DFT results

| formula | space group | method | result |
|---|---|---|---|
| Mg4Ir3Cu | I4/mmm | DFT-r2SCAN | magnitude of the Cu quadrupole coupling constant 3.57 MHz; max. NQR freq. (Cu) 1.79 MHz |
| Sc3Au2Zn2 | Cmmm | DFT-r2SCAN | interband ε2 at 3 eV 7.2; interband ε2 at 5 eV 11 |
| Na6MnI2Br6 | Fm-3m | DFT-HSE06 | calculated bandgap energy 4.78 eV |
| Ca6MgNi | R-3m | DFT-r2SCAN | absorption cross section per unit volume of a small sphere in water from 400 to 700 nm 64 μm²/μm³; absorption cross section per unit volume of a small sphere in water from 700 to 1350 nm 4.6 μm²/μm³ |
| Ta2Ni3Al | P6_3/mmc | DFT-r2SCAN | site-averaged Ta spin moment (incl. induced contributions) 0.65 Bohr magnetons; site-averaged Ni spin moment (incl. induced contributions) 0.33 Bohr magnetons |
| La4RuGe3 | Pmm2 | DFT-r2SCAN | plasma frequency 1.76 eV; Fermi velocity vF (rms) 2.53 ×10⁵ m/s; ρ0 × λ 43.1 ×10⁻¹⁶ Ω m²; smallest principal plasma frequency 0.75 eV; maximum plasma frequency 2.25 eV; ρλ product along the best axis 28.8 ×10⁻¹⁶ Ω m² |
| BaF2 | P-62m | DFT-r2SCAN | number of electrons in occupied 5p states per Ba atom 5.9; VBM-referenced center of mass of the occupied Ba 5p partial DOS -8.31 eV; number of electrons in occupied 2p states per F atom 5.8; VBM-referenced center of mass of the occupied F 2p partial DOS -0.74 eV |
| Ba2MgRhO6 | Fm-3m | DFT-r2SCAN | site-averaged Rh spin moment (incl. induced contributions) 2.84 Bohr magnetons |
| Y5Rh2Pt2 | Cmce | DFT-r2SCAN | plasma frequency 2.27 eV; Fermi velocity vF (rms) 2.98 ×10⁵ m/s; ρ0 × λ 30.0 ×10⁻¹⁶ Ω m²; smallest principal plasma frequency 2.16 eV; maximum plasma frequency 2.39 eV; ρλ product along the best axis 25.7 ×10⁻¹⁶ Ω m² |
| C6H4HgN4S2 | C2/c | r2SCAN+rVV10 | energy above hull (E_hull) 305 meV per atom; atomisation energy per atom 4.67 eV atom⁻¹; theoretical density 2.93 g/cm³; formation energy with SOC 0.140 eV atom⁻¹ |
| Cr3TeI7 | P3m1 | r2SCAN+U+rVV10 | avg. Bader charge (Cr) 1.18 e; avg. Bader charge (Te) -0.43 e; avg. Bader charge (I) -0.44 e |
| CaMgSn | Pnma | DFT-r2SCAN | second-order elastic constant C11 89.1 GPa; second-order elastic constant C12 19.1 GPa; second-order elastic constant C13 17.5 GPa; second-order elastic constant C22 96.9 GPa; second-order elastic constant C23 31.5 GPa; second-order elastic constant C33 78.9 GPa |